Computed values

We ran DFT (PBEsol) on Cr1 Pt1 in P4/mmm, no. 123 (uniaxial strain ε = -2% along [001]) and found that its volume is 13.3 Å³/atom.
When Ta2O5 in C2/m (+0.8% uniaxial strain along [001]) is calculated with DFT (PBEsol), the hole mass (harmonic mean over directions) is 1.256 m_e, the energy relative to the unstrained cell is -0.026 meV/atom and the uniaxial stress, positive in tension is 0.079 GPa.